First-principles data

- surface reaction Ta(NH)I<sub>2</sub>(a) → TaNI<sub>2</sub>(a) + H(a) on the N termination of ε-TaN(10-11): rev-vdW-DF2 N-H bond length in the transition state (breaking bond) 1.37 Å, transition-state imaginary-mode wavenumber with immobile slab atoms, sign dropped 1626 cm⁻¹, total net Bader charge of the adsorbed species in the TS geometry -0.55 e, ZPE difference between transition state and initial state -0.13 eV